* TlAlPAs [Pmm2]: MACE-MPA-0 (machine-learned potential) E_form -0.15 eV atom⁻¹
* Zr5Ru4In [P4/mmm]: DFT (PBEsol) E_form -0.56 eV atom⁻¹